DFT results

With PBEsol, we obtain for cubic AlLi2Pt (F-43m) an electrical resistivity of a square nanowire 8 nm wide at 300 K (with SOC) of 20.7 μΩ cm.

With PBEsol, we obtain for cubic BRh3Th (Pm-3m) an electrical resistivity of a square nanowire 8 nm wide at 300 K (with SOC) of 110.7 μΩ cm.

Calculations on orthorhombic Ba2IrN2Pt (Pmmm) with PBEsol yield an electrical resistivity of a square nanowire 8 nm wide at 300 K (with SOC) of 6.1 μΩ cm.

Calculations on hexagonal Ir2Li3Pd (P-6m2) with PBEsol yield an electrical resistivity of a square nanowire 8 nm wide at 300 K (with SOC) of 12.2 μΩ cm.